Simulation summary

Formula  Symmetry  System  Method  (PF/τ)_max (300 K) [×10¹⁰ W/(m K² s)]  (PF/τ)_max (600 K) [×10¹⁰ W/(m K² s)]  (PF/τ)_max (900 K) [×10¹⁰ W/(m K² s)]
In₂S₅  Cc, no. 9  n-type conduction  HSE06 with spin–orbit coupling  2.3  6.1  11